DFT results

Task: estimate the r²SCAN+rVV10 result for rhombohedral HgGaSbTe (0001) (R3m) (half a plane of Hg termination above Te).
Answer: work function 4.85 eV